DFT results

We ran r2SCAN + Landauer transport on N in fcc Rh (at the Σ5 (001) twist GB) (interstitial, 2.77 solute atoms per nm²) (remark: this method missed its lab check on pure metals' clean boundaries; may not be converged) and found that its solute-induced increase in specific grain boundary resistance is 0.010 fΩ m² and its RA product is 0.409 fΩ m².

When Ta at the Σ3 (112)[1-10] symmetric tilt grain boundary (coherent twin) in bcc W (substituting for W, 2.71 solute atoms per nm²) is calculated with r2SCAN + Landauer transport (remark: this method missed its lab check on pure metals' clean boundaries; the solute hardly binds there; the solute's site lies off the boundary plane; may not be converged), the solute-induced increase in specific grain boundary resistance is 0.070 fΩ m², the RA product is 1.07 fΩ m², the average reflection probability R is 47.2 % and the Landauer conductance per unit cross-sectional area is 0.4426 ×10¹⁵ S/m².

When substitutional Ti (Ni site) at the (111) twin boundary of NiSi in the MnP structure (2.63 solute atoms per nm²) is calculated with r2SCAN + Landauer transport (remark: this method missed its lab check on pure metals' clean boundaries; may not be converged), the solute-induced increase in specific grain boundary resistance is 0.79 fΩ m², the RA product is 2.35 fΩ m², the average reflection probability R is 58.9 % and the Landauer conductance per unit cross-sectional area is 0.2513 ×10¹⁵ S/m².

When S at the Σ9 (114)[1-10] symmetric tilt grain boundary in fcc Ir (interstitial, 0.8 solute atoms per nm²) is calculated with PBEsol + Landauer transport (remark: the same calculation in r2SCAN missed its lab check on pure metals' clean boundaries; a lower structure may exist; may not be converged), the solute-induced increase in specific grain boundary resistance is 0.029 fΩ m², the RA product is 0.572 fΩ m², the average reflection probability R is 54.1 % and the Landauer conductance per unit cross-sectional area is 0.9462 ×10¹⁵ S/m².